Calculated properties

We ran rev-vdW-DF2 on CH3OH* decomposition to CH2OH* and H* on the (321) face of molybdenum carrying 1.8 acetylacetonate groups per square nanometer (1.67 nm² cell, acac: acetylacetonate) (remark: the layer has a lower arrangement that the search missed) and found that its C-H distance in the transition state (breaking bond) is 1.35 Å, its magnitude of the transition state's imaginary frequency (rigid slab) is 787 cm-1, its net Bader charge on the adsorbate in the transition state is -0.31 e and its zero-point correction to the forward barrier is -0.15 eV.
We ran RPBE//rev-vdW-DF2 on COH* dissociation to CO* + H* on the (110) face of Al-terminated D0₂₃ (ZrAl3-type) ZrAl3 (remark: not checked against measurements) and found that its reaction energy (each species adsorbed separately) is -1.16 eV.
When the complex formed by a native carbon interstitial and magnesium substituting for silicon in 4H-silicon carbide in P6_3mc, hexagonal (quasi-cubic (k) Si site, total magnetic moment 1 μB for q = +1 and 0 μB for q = 0, metastable configuration for q = +1) is calculated with HISS (remark: such values missed their lab check), the relaxation energy (charge +1, from the geometry of charge 0) is 0.42 eV, the Huang Rhys factor (charge +1, from the geometry of charge 0) is 6.2, the effective phonon energy (charge +1, along the +1/0 configuration coordinate) is 61 meV, the relaxation energy (charge 0, from the geometry of charge +1) is 0.48 eV, the Huang Rhys factor (charge 0, from the geometry of charge +1) is 6.7 and the effective phonon energy (charge 0, along the +1/0 configuration coordinate) is 66 meV.
When an F atom (bonded to W; F-W 1.83 Å; one of 4 alike) of intact adsorbed WF6 on fluorinated monoclinic HfO2(-111), with 18.3 F per nm² (coverage 0.76 per nm²) is calculated with r²SCAN on r²SCAN+rVV10 geometries (remark: the surface is metastable, as it has a lower form; a bond of the surface opens), the Bader charge of F (ground state) is -0.55 e, the Bader charge of F (with the core hole, counting its charge) is 0.07 e, the adsorbate's gain of Bader electrons with the core hole (which overstates the charge transfer) is 0.05 and the range of the initial-state F 1s shifts over the like atoms (highest less lowest) is 0.07 eV.